With DFT (r2SCAN), we obtain for an In atom (bonded to 6 O at 2.14 to 2.37 Å) in amorphous phase of InGaZnO4 (270 K/ps quench) (no defects, quench #4) (remark: such values missed their lab check, which had only other elements; a learned potential made the glass) a ¹¹⁵In nuclear quadrupole coupling constant (C_Q) of 249 MHz and a ηQ of 0.05.
With LAK on r²SCAN geometries, we obtain for an In atom (bonded to 5 O at 2.05 to 2.43 Å) in In-Ga-Zn oxide (amorphous, 2:2:1 metal atomic ratio) (no defects, quench #7) (remark: such values missed their lab check, which had only other elements; a learned potential made the glass) a ¹¹⁵In nuclear quadrupole coupling constant (C_Q) of 255 MHz.
Calculations on an In atom (with a share of the trapped electrons; neighbours O at 2.08, 2.15 and 2.16 Å; nearest metal Zn at 2.74 Å; 1.78 Å from the defect) at an O vacancy holding one H (charge -1; as H on metal; the missing O was bonded to 1 In and 2 Ga; nearest metals Zn at 1.7 Å, In at 1.8 Å, In at 2.3 Å, In at 2.4 Å and Ga at 3.5 Å) in In-Ga-Zn oxide (amorphous, 4:1:1 metal atomic ratio) with DFT (r2SCAN) (remark: such values missed their lab check, which had only other elements; a learned potential made the glass; metals trap two of the electrons, and in HSE06 such forms are almost never as stable as charge +1) yield a ¹¹⁵In nuclear quadrupole coupling constant (C_Q) of -302 MHz and a ηQ of 0.53.
With DFT (r2SCAN), we obtain for an In atom (bonded to 5 O; 3.21 Å from the defect) at interstitial H (charge -1; as H on metal; nearest metals In at 1.8 Å, Ga at 2.7 Å, Ga at 2.7 Å, Zn at 2.8 Å and Zn at 2.9 Å) in In-Ga-Zn oxide (amorphous, 1:3:2 metal atomic ratio) (remark: such values missed their lab check, which had only other elements; a learned potential made the glass; usually not the lowest form at this charge) a ¹¹⁵In nuclear quadrupole coupling constant (C_Q) of 273 MHz and a ηQ of 0.21.